Calculated properties

compound, symmetry, case, functional, remark, result, lab value
(100) orthorhombic AuCu2Sn surface, "Ama2, #40", d_slab = 8.9 Å, GGA-PBE, -, nearest-neighbor distance averaged over all atoms 2.654 Å; distance between the top and bottom atomic planes of the slab 7.048 Å; minimum distance between any two atoms 2.558 Å, -
orthorhombic ordered Hf0.25Zr0.25Ti0.5N, "Pmmm, #47", "neutral V_N (next to 2 Hf and 4 Ti), supercell size: 32 atoms", GGA-PBEsol, -, "near-Fermi-level density of states (DOS, window half-width ≈ 0.4 eV) 0.391 states/eV per atom", -
tetragonal PdPb2, "I4/mcm, #140", "Pt_Pd, doped with 12.5% platinum", GGA-PBEsol, -, "near-Fermi-level density of states (DOS, window half-width ≈ 0.4 eV) 0.452 states/eV per atom", -
(110) tetragonal WGeSi surface, "I4mm, #107", d_slab = 13.9 Å, r2SCAN+D3(BJ)-ATM, -, work function Φ 4.3 eV, -
monoclinic SnPtSe4, "P2/m, #10", "nanosheet, 1L", r2SCAN+SOC, -, electron affinity 4.8 eV, -
(101) tetragonal protactinium(IV) bromide surface, "I4_1/amd, #141", d_slab = 5.9 Å, r2SCAN meta-GGA, doubtful: it includes the strain energy of another functional's geometry, E_surf 0.0 J/m2, -
rhombohedral ordered AlTe0.5Se0.5, "R3m, #160", "nanosheet, 1L", HSE06 hybrid DFT, doubtful, ionization potential (IP) 5.6 eV, -
hafnium(IV) selenide, -, nanosheet, GGA-PBEsol, -, electron affinity 5.0 eV, -
(11-20) trigonal ordered In0.5Al0.5P surface, "P3m1, #156", d_slab = 6.0 Å, r2SCAN meta-GGA, -, ionization potential (IP) 5.8 eV, -
monoclinic ordered In0.5Ga0.5AlO3, "Cm, #8", "neutral V_Al (6-fold site), pure-element reservoirs, 30-atom supercell", vdW-DF2, doubtful: it includes the strain energy of another functional's geometry, energy of formation 11.8 eV, -
trigonal ordered Ga0.5Al0.5N, "P3m1, #156", -, PBE0@PBE, -, theoretical energy band gap 4.6 eV, -
rhombohedral ordered Zn0.5Hg0.5Se0.5Te0.5, "R3m, #160", -, GGA-PBE, -, volume per atom 30 Å³ per atom, -
InSbTe3, -, nanosheet, GGA-PBEsol, -, unit cell dimension a 4.227 Å; vertical distance between the top and bottom atoms 7.059 Å, -
(11-20) rhombohedral ordered In0.5Al0.5As0.5Sb0.5 surface, "R3m, #160", d_slab = 8.8 Å, SCAN, -, theoretical energy band gap 1.1 eV, -
Li2CaNb2O7, Cmcm, -, GGA-PBEsol, -, volume per atom 11 Å³ per atom, -
tetragonal lanthanum copper oxysulfide, "P4/nmm, #129", "neutral H_i, pure-element reservoirs, 32-atom supercell", GGA-PBEsol, -, energy of formation 2.2 eV, -
(010) orthorhombic dicadmium stannate surface, -, d_slab = 10.0 Å, GGA-PBEsol, -, ionization potential (IP) 6.0 eV, -
(11-20) hexagonal ScBC surface, "P6_3/mmc, #194", d_slab = 7.3 Å, GGA-PBEsol, -, work function Φ 3.5 eV, -
Sn2Ge2SSe3, Pm, -, GLLB-SC, -, hole effective mass (harmonic mean over directions) 0.280 m_0, -
orthorhombic ordered Sn0.5Ge0.5O2, "Cmmm, #65", "H_O (next to 1 Ge and 2 Sn), 1/16 substitution", GGA-PBE, -, unit cell dimension a 6.649 Å; cell length b 6.681 Å; lattice constant c 3.093 Å; mean dopant–neighbour distance over the 3 closest atoms 2.073 Å; ΔV/V (per-atom volumes) 2.619 %, -
B2 ScAg, Pm-3m, -, GGA-PBE, "doubtful: the average over energy may be far from the value at the Fermi level itself, and can even change the other way", "near-Fermi-level density of states (DOS, window half-width ≈ 0.4 eV) 1.004 states/eV per atom", -
monoclinic ordered Hf0.5Zr0.5S2, "C2/m, #12", "nanosheet, 1L", DFT-LDA, -, ionization potential (IP) 6.5 eV, -
Si, P-1, -, GGA-PBEsol, -, unit cell dimension a 3.849 Å; cell length b 6.330 Å; lattice constant c 7.170 Å, -
Ba2ZrTaO6, Fm-3m, "Sc substituting for Zr, 1 in 4", GGA-PBE, doubtful: it includes the strain energy of another functional's geometry, ΔE_sub -1.2 eV, -
trigonal ordered In0.5Ga0.5N, "P3m1, #156", "neutral V_N (next to 3 Ga and 1 In), supercell size: 36 atoms", DFT-LDA, -, average displacement of first-nearest-neighbor atoms away from the defect site 0.016 Å; maximum displacement of a host atom from its unrelaxed position 0.369 Å, -
rhombohedral TiTaC2, "R-3m, #166", -, GGA-PBEsol, -, unit cell dimension a 3.095 Å; lattice constant c 15.10 Å, -
tetragonal silicon(IV) oxide, "I4_1/amd, #141", -, B3LYP, -, theoretical maximum bandgap in the neighbourhood of the Fermi energy 8.293 eV; theoretical energy gap between occupied and unoccupied states 8.293 eV, SiO2 (amorphous): band gap 8.9 eV (approximate)
(100) tetragonal Ta3Ga2 surface, "P4/mbm, #127", d_slab = 10.3 Å, PET-OMAD-S (machine-learned potential), -, E_surf 2.8 J/m2, -
monoclinic ordered Mg0.25Cd0.75Se0.5Te0.375S0.125, "Cm, #8", -, MACE-MPA-0+D3(BJ) (machine-learned potential), -, polycrystalline transverse sound velocity 1.591 km s⁻¹; elastic-constant Debye temperature TD 171.5 K, -
(010) baddeleyite-type NbNO surface, -, d_slab = 10.0 Å, GGA-PBEsol, -, electron affinity 2.3 eV, -
MoSeTe, P63mc, "sheet, 3 layers", DFT-LDA, doubtful, ionization potential (IP) 5.5 eV, -
(10-10) hexagonal Mn3Pt surface, "P6_3/mmc, #194", d_slab = 8.9 Å, DFT-LDA, doubtful, work function Φ 5.3 eV, -